1. Sc6SbSe5 (C2/m, No. 12): PBEsol shear modulus G 44 GPa, Young's modulus of elasticity 112 GPa
2. Ni5B3 (I4/mcm): r2SCAN degree of current spin polarization (negative when minority-spin dominated) 0.00 %, min. plasma freq. over all directions 2.80 eV, plasma frequency maximized over polarization directions 3.79 eV, ρλ figure of merit 12.7 10⁻¹⁶ Ω m², best-axis ρλ product 11.0 10⁻¹⁶ Ω m², ρλ along the worst axis 18.5 10⁻¹⁶ Ω m²